DFT results

orthorhombic CoNb4Te4 (space group #55) | r²SCAN+rVV10 | bulk modulus: 28 GPa
orthorhombic Al8SiO14 (space group #26), element: Si | r²SCAN-L | volume dependence of the mean ²⁹Si shielding: 0.04 ppm per % | largest ²⁹Si chemical shielding anisotropy (CSA) span: 44 ppm
tetragonal CdIn2F4 (space group #139) | r²SCAN+rVV10 | V/N: 16.2 Å3/atom
cubic Na2Ba6Ni (space group #225) | DFT-r2SCAN | bulk modulus: 9 GPa